DFT results

[r²SCAN] a-InGaO (In:Ga = 1:5), Ga atom (bonded to 6 O; 3.67 Å from the defect) at interstitial H (charge -1; as H on metal; nearest metals Ga at 1.5 Å, Ga at 2.7 Å, Ga at 2.8 Å, Ga at 2.9 Å and Ga at 3.1 Å) (remark: such values missed their lab check; a learned potential made the glass; usually not the lowest form at this charge; the sign means little, as η is near 1): quadrupole coupling C_Q of ⁷¹Ga = 15.7 MHz, field-gradient asymmetry η = 0.99
[HSE06 on r2SCAN geometries] amorphous In-Ga-Zn oxide (In:Ga:Zn = 1:2:1), Ga atom (bonded to 5 O; 3.72 Å from the defect) at an O vacancy holding one H (charge -1; as H on metal; the missing O was bonded to 2 Ga and 1 Zn; nearest metals Ga at 1.4 Å, Ga at 2.1 Å, Zn at 2.6 Å, Ga at 2.9 Å and Ga at 3.1 Å) (remark: such values missed their lab check; a learned potential made the glass; it may ionize in a larger cell; metals trap two of the electrons, and in HSE06 such forms are almost never as stable as charge +1; the sign means little, as η is near 1): quadrupole coupling C_Q of ⁷¹Ga = -8.6 MHz